Simulation summary

r²SCAN run on YNi contact to 3C-SiC(001) finished: interface energy = 1.32 J/m²
r²SCAN run on HfSn contact to InAs(110) finished: interface energy = 0.22 J/m²